Calculated properties

We ran r2SCAN+rVV10 on Ge₂Te₃ [P-31m] and found that its cell volume per atom is 29.5 Å3/atom.
We ran rMS-RPBEl on ZrNiSi(001) [I4/mmm] (6.5 Å slab) and found that its DOS within ~0.2 eV of EF is 1.374 states/eV per atom.
We ran PET-MAD-S 1.6 (machine-learned potential) on Zr₂TiNbN₄ [P-6m2] and found that its cell volume per atom is 11.1 Å3/atom.
When a substitutional Ir impurity at the Fe site (6-fold site) in Fe₃O₄ [I4₁/amd] (1 out of 12) is calculated with r²SCAN, the DOS within ~0.4 eV of EF is 0.451 states/eV per atom, the DOS spin polarization near EF is -98.75 %, the cell spin magnetic moment is 51 μB and the maximum spin magnetic moment on a single atom is 3.936 μB.